Simulation summary

Task: estimate the PET-OMat-S (machine-learned potential) result for Al5PAs4 [Imm2].
Answer: cell volume per atom 23.0 Å3/atom

Q: What does GGA-PBEsol give for the (110) facet of Be2MnCo intermetallic [Fm-3m] (d_slab = 7.4 Å)?
A: The average nearest-neighbor distance ⟨dNN⟩ is 2.268 angstrom, the distance between the top and bottom atomic planes of the slab is 6.019 angstrom and the separation of the closest pair of atoms is 2.252 angstrom.